Simulation summary

HSE06 (relaxed in HSE06) run on chlorine-on-oxygen substitutional defect in amorphous indium-gallium-zinc oxide (In:Ga:Zn molar ratio of 5:1:6), mean over sites (remark: a learned potential made the glass; not checked against measurements; some of the neutral vacancies are shallow in r2SCAN, and may ionise in a larger cell) finished: Fermi level, counted upwards from the conduction band minimum, at which the ion takes two electrons and parts into a neutral O vacancy and a distant ion (charge +1) = 0.58 eV
r2SCAN run on F on O's site in amorphous In-Ga-Zn oxide (In:Ga:Zn = 2:1:2), at an O site originally bonded to Ga at 1.82 Å, Ga at 1.85 Å, Zn at 1.98 Å (remark: a learned potential made the glass; not checked against measurements; one site in one model) finished: Fermi level, counted upwards from the conduction band minimum, at which the ion takes two electrons and parts into a neutral O vacancy and a distant ion (charge +1) = 0.95 eV
HSE06 run on fluorine incorporated in place of oxygen in an amorphous In-Ga-O network (In-to-Ga ratio of 2 to 1), at an O site originally bonded to Ga at 1.92 Å, Ga at 1.94 Å, In at 2.06 Å (remark: a learned potential made the glass; not checked against measurements; one site in one model; includes a lasting rearrangement of the glass) finished: Fermi level, counted upwards from the conduction band minimum, at which the ion takes two electrons and parts into a neutral O vacancy and a distant ion (charge +1) = 0.73 eV
HISS run on chlorine incorporated in place of oxygen in an amorphous Ga-Zn-O network (Ga-to-Zn ratio of 5 to 1), at an O site originally bonded to Ga at 1.90 Å, Ga at 1.92 Å, Zn at 2.01 Å, Zn at 2.12 Å (remark: a learned potential made the glass; not checked against measurements; one site in one model) finished: Fermi level, counted upwards from the conduction band minimum, at which the ion takes two electrons and parts into a neutral O vacancy and a distant ion (charge +1) = -0.71 eV
r2SCAN run on F occupying the oxygen site in underdense a-InGaZnO4 (ρ = 4.75 g cm⁻³), at an O site originally bonded to Zn at 1.95 Å, Zn at 2.00 Å, Zn at 2.05 Å, In at 2.06 Å (remark: a learned potential made the glass; not checked against measurements; one site in one model) finished: Fermi level, counted upwards from the conduction band minimum, at which the ion takes two electrons and parts into a neutral O vacancy and a distant ion (charge +1) = 0.67 eV
r2SCAN run on fluorine incorporated in place of oxygen in an amorphous In-Zn-O network (In-to-Zn ratio of 1 to 2), at an O site originally bonded to Zn at 1.95 Å, Zn at 1.98 Å, In at 2.17 Å, In at 2.28 Å (remark: a learned potential made the glass; not checked against measurements; one site in one model; may include the glass's own relaxation) finished: Fermi level, counted upwards from the conduction band minimum, at which the ion takes two electrons and parts into a neutral O vacancy and a distant ion (charge +1) = 1.10 eV
DD-PBE0 run on fluorine incorporated in place of oxygen in an amorphous In-Zn-O network (In-to-Zn ratio of 5 to 1), mean over sites (remark: a learned potential made the glass; not checked against measurements; the sites that gave a value needn't be typical; some of the neutral vacancies are shallow in r2SCAN, and may ionise in a larger cell) finished: Fermi level, counted upwards from the conduction band minimum, at which the ion takes two electrons and parts into a neutral O vacancy and a distant ion (charge +1) = 0.85 eV
HSE06 run on chlorine incorporated in place of oxygen in an amorphous In-Ga-O network (In-to-Ga ratio of 1 to 1), mean over sites (remark: a learned potential made the glass; not checked against measurements; the sites that gave a value needn't be typical) finished: Fermi level, counted upwards from the conduction band minimum, at which the ion takes two electrons and parts into a neutral O vacancy and a distant ion (charge +1) = 0.67 eV
DD-PBE0 run on O-site F dopant in a-In2O3, at an O site originally bonded to In at 2.12 Å, In at 2.15 Å, In at 2.17 Å, In at 2.47 Å (remark: a learned potential made the glass; not checked against measurements; one site in one model; includes a lasting rearrangement of the glass) finished: Fermi level, counted upwards from the conduction band minimum, at which the ion takes two electrons and parts into a neutral O vacancy and a distant ion (charge +1) = 0.54 eV
DD-PBE0 run on chlorine incorporated in place of oxygen in an amorphous In-Zn-O network (In-to-Zn ratio of 1 to 5), at an O site originally bonded to Zn at 1.98 Å, Zn at 2.01 Å, In at 2.16 Å, In at 2.23 Å (remark: a learned potential made the glass; not checked against measurements; one site in one model; may include the glass's own relaxation) finished: Fermi level, counted upwards from the conduction band minimum, at which the ion takes two electrons and parts into a neutral O vacancy and a distant ion (charge +1) = 0.59 eV
r2SCAN run on Cl on O's site in amorphous In-Ga-Zn oxide (In:Ga:Zn = 3:2:1), at an O site originally bonded to Ga at 1.82 Å, Zn at 1.88 Å, In at 2.14 Å (remark: a learned potential made the glass; not checked against measurements; one site in one model) finished: Fermi level, counted upwards from the conduction band minimum, at which the ion takes two electrons and parts into a neutral O vacancy and a distant ion (charge +1) = 0.58 eV
DD-PBE0 run on fluorine-on-oxygen substitutional defect in amorphous indium-gallium-zinc oxide (In:Ga:Zn molar ratio of 10:1:1), mean over sites (remark: a learned potential made the glass; not checked against measurements; the sites that gave a value needn't be typical; some of the neutral vacancies are shallow in r2SCAN, and may ionise in a larger cell) finished: Fermi level, counted upwards from the conduction band minimum, at which the ion takes two electrons and parts into a neutral O vacancy and a distant ion (charge +1) = 0.58 eV
HISS run on fluorine incorporated in place of oxygen in an amorphous In-Ga-O network (In-to-Ga ratio of 1 to 2), at an O site originally bonded to Ga at 1.90 Å, Ga at 1.90 Å, Ga at 1.97 Å, In at 2.54 Å (remark: a learned potential made the glass; not checked against measurements; one site in one model) finished: Fermi level, counted upwards from the conduction band minimum, at which the ion takes two electrons and parts into a neutral O vacancy and a distant ion (charge +1) = 0.15 eV
HISS run on chlorine incorporated in place of oxygen in an amorphous In-Zn-O network (In-to-Zn ratio of 1 to 1), mean over sites (remark: a learned potential made the glass; not checked against measurements; the sites that gave a value needn't be typical; some of the neutral vacancies are shallow in r2SCAN, and may ionise in a larger cell) finished: Fermi level, counted upwards from the conduction band minimum, at which the ion takes two electrons and parts into a neutral O vacancy and a distant ion (charge +1) = 0.61 eV
HISS run on Cl on O's site in amorphous In-Ga-Zn oxide (In:Ga:Zn = 3:1:1), at an O site originally bonded to In at 2.10 Å, In at 2.18 Å, In at 2.23 Å, In at 2.40 Å (remark: a learned potential made the glass; not checked against measurements; one site in one model; includes a lasting rearrangement of the glass) finished: Fermi level, counted upwards from the conduction band minimum, at which the ion takes two electrons and parts into a neutral O vacancy and a distant ion (charge +1) = 1.17 eV
r2SCAN run on fluorine-on-oxygen substitutional defect in amorphous indium-gallium-zinc oxide (In:Ga:Zn molar ratio of 1:3:2), at an O site originally bonded to Ga at 1.85 Å, In at 2.06 Å, In at 2.12 Å, Zn at 2.47 Å (remark: a learned potential made the glass; not checked against measurements; one site in one model; it settled at another place or with other bonds) finished: Fermi level, counted upwards from the conduction band minimum, at which the ion takes two electrons and parts into a neutral O vacancy and a distant ion (charge +1) = 0.57 eV